Simulation summary

- NH₄NO₂ [Imm2]: HSE06+D3 net moment 0.0 μB per atom
- potassium niobate (KNbO₃) [R3̄]: the Bethe-Salpeter equation (on r2SCAN's bands) binding energy of the lowest singlet exciton by the Bethe-Salpeter equation 1.483 eV, height of the first bright exciton above the lowest singlet 310 meV, total oscillator strength of the first bright exciton 1.64 per nm³, best-polarised oscillator strength of the first bright exciton 2.5 per nm³, height of the lowest singlet exciton above the lowest triplet 183.0 meV
- NbSCl [R3m]: r2SCAN+D4 calculated band gap 0.9 eV
- BaPdSb₂ [Cmcm]: anisotropic Eliashberg theory in PBEsol superconducting temperature by anisotropic Eliashberg theory 0.0 K